Simulation summary

With LDA, we obtain for Tl2HfBr2I4 (C2/m) a computed min. direct gap of 2.032 eV. With r2SCAN+D4, we obtain for MgK$_2$H$_3$F (Immm) a computed min. direct gap of 4.497 eV. Calculations on a (110)-oriented ZnBa$_3$N$_2$O surface (P4/mmm) (14.4 Å slab) with WC yield a computed min. direct gap of 0.376 eV. With HISS, we obtain for the (110) surface of SrSbS2I (P21/m) (16.8 Å film) (remark: doubtful: the cells may differ in a second way, such as a distortion that only some of them made, so their differences needn't come from the stated change) a computed min. direct gap of 3.084 eV. With HSE, we obtain for PtZnLa$_2$O$_6$ (P2$_1$/c) a computed min. direct gap of 3.339 eV. Calculations on a (100)-oriented AlGa$_2$N$_2$P surface (Imm2) (5.1 Å slab) with HISS yield a computed min. direct gap of 2.810 eV. Calculations on a (010)-oriented Au$_2$TlRbI$_4$ surface (I222) (4.3 Å slab) with HSE yield a computed min. direct gap of 3.781 eV. Calculations on the (010) surface of LuBiO4 (C2/c) (16.4 Å film) with GGA-PBEsol yield a computed min. direct gap of 0.752 eV. With LDA, we obtain for a (110)-oriented ZnCaSrAs$_2$ surface (Cmc2$_1$) (8.2 Å slab) a computed min. direct gap of 1.033 eV. With HSE, we obtain for a (100)-oriented PtCs$_4$O$_4$ surface (I4/m) (8.5 Å slab) a computed min. direct gap of 1.177 eV. With HSE, we obtain for a (110)-oriented SnLi$_2$K$_2$Te$_4$ surface (Fmm2) (17.3 Å slab) a computed min. direct gap of 1.942 eV. Calculations on the (001) surface of Gd2S3-type Y2O3 (Pnma) (19.2 Å film) with HSEsol yield a computed min. direct gap of 3.782 eV. Measurements on bulk Y2O3 (cubic, Ia-3) find a band gap of 5.6 eV.